First-principles data

silicon oxycarbide (amorphous, 9 at% C, 0 at% H, model formula Si42C10O64), reaction Si-C + HCl → Si-Cl + H-C of one molecule with one Si-C bond, at one 1.97 Å bond picked for a low transition state, with the attacked Si bonded to 2 O and 2 C, and the leaving C to 4 Si at angles of 84°, 104° and 129° to the bond, in the product
functional: r2SCAN+rVV10
remark: the glass is a bond-switching model
Si···C separation of the attacked centre and the leaving atom: 3.13 Å
d(Si–Cl) between the attacked atom and the Cl from the molecule: 2.15 Å
Cl(molecule)–H(transferred) distance: 2.02 Å
distance of the transferred hydrogen atom from the leaving carbon atom: 1.10 Å

amorphous hydrogenated silicon carbonitride (a-SiCN:H) containing 21 at.% hydrogen (Si46N32C26H28 model), reaction Si-C + H2 → Si-H + H-C of one molecule with one Si-C bond, at one 1.96 Å bond picked as typical, with the attacked Si bonded to 3 N and 1 C, and the leaving C to 4 Si at angles of 111°, 122° and 127° to the bond, with the molecule beside it, before it reacts
functional: r2SCAN+rVV10
remark: the glass is a bond-switching model
Si···C separation of the attacked centre and the leaving atom: 1.96 Å
distance between the attacked Si and the attacking H of the molecule: 4.94 Å
d(H_attacking–H_transferred): 0.74 Å
distance of the transferred hydrogen atom from the leaving carbon atom: 5.20 Å